Simulation summary

HSE06 gives Si on Ge's site next to interstitial H in diamond-cubic Ge (Fd-3m) (at the measured lattice, charge 0, spin 1/2, about C3v symmetry, nucleus: Ge with 4 Ge at 2.43 to 2.45 Å, 6.65 Å from the atom with the most spin, mean of 3 alike) (remark: this charge is never the stable one; probably depends on the cell's size; the isotropic part lacks core polarization) an isotropic ⁷³Ge hyperfine constant of -11.6 MHz and a ⁷³Ge axial hyperfine parameter b (defined by A∥ = a + 2b) of 0.25 MHz.